First-principles data

With RPBE at r²SCAN's lattice, we obtain for the Be_Ga-F_N associate in alpha-gallium(III) nitride (defect charge +1, Cs point symmetry) an average distance between the defect Be atom and 3 neighboring N atoms of 1.698 Å and an average distance between the defect F atom and 3 neighboring Ga atoms of 2.140 Å.